Calculated properties

According to r2SCAN, NOV [I4<sub>1</sub>md] has a reciprocal of the direction-averaged inverse hole effective mass of 0.416 m_e.
According to HISS, AlC<sub>2</sub>Zr<sub>3</sub> [P6<sub>3</sub>/mmc] (on the lattice of Ti3AlC2) has a calculated VBM–CBM gap of 0.00 eV.
According to PBEsol, Ta2Nb7 [C2/m] (-2% biaxial strain in the (100) plane) has an average DOS within approximately ±0.2 eV of the Fermi level of 1.433 states/eV per atom, an energy difference ΔE with respect to the unstrained lattice of 7.231 meV atom⁻¹ and a mean in-plane stress (negative in compression) of -3.152 GPa.
According to r2SCAN+SOC, ordered Sn<sub>0.5</sub>Ge<sub>0.5</sub>Si<sub>4</sub>C [Cm] (remark: doubtful: it relaxed to a cell whose proportions differ from the given one's by over 8%) has an atomic volume of 18.3 Å³ per atom.